r2SCAN run on Zn₈CrTi₇N₁₆ (space group P1, no. 1) finished: formation energy from the elements = -0.97 eV per atom